We ran r2SCAN with HSE06 band edges on Li replacing Ca in CaP4O11 (Cmce, #64) (remark: further charges may be stable) and found that its number of unpaired electrons (q = 0) is 1 and its number of unpaired electrons (q = -1) is 0.00.